First-principles data

Formula & Symmetry & System & Theory & Remark & Formation energy [eV] \\
\hline
famatinite-type Cu3SbSe4 & - & neutral antisite Sb on the Cu sublattice (site 1 of 2), 32-atom supercell, referenced to the pure elements & LDA & doubtful: it includes the strain energy of another functional's geometry & 1.36 \\
cubic Fe2Co21B6 & Fm-3m, cubic & neutral B vacancy, 29-atom supercell, referenced to the pure elements & r2SCAN & doubtful: it includes the strain energy of another functional's geometry & 1.51 \\